Calculated properties

Q: What does Meep, on r2SCAN+rVV10 give for orthorhombic Pd3MgAs (Pnma, orthorhombic)?
A: The dense-line contrast of the mask is 95.7 % and the mask-induced best-focus difference between two pitches is 9.1 nm.

Q: What does r²SCAN give for TaNb2Mo2 (Cmcm)?
A: The magnetic moment is 0.0 Bohr magnetons per atom.

Q: What does HSE give for monoclinic Zn2Ba2ClF7 (P21/m, monoclinic)?
A: The computed E_g is 6.4 eV.

Q: What does HSE give for rhombohedral InZnAsTe (R3m, rhombohedral)?
A: The computed E_g is 0.9 eV.